First-principles data

Formula	Space group	Theory	V/N [Å3/atom]
AgAu5Zn2	Pbam	r2SCAN	16.6